[DFT (LDA)] Y2Cr2O3S3 (P-4m2, no. 115) (remark: doubtful: it includes the strain energy of another functional's geometry): heat of formation = -1.99 eV/atom